formula; theory; E_rel (start = 0) [eV]
Si: the Si(001) surface with 1 B and 4 Cl added, structure fd2f1b; PBEsol; 0.18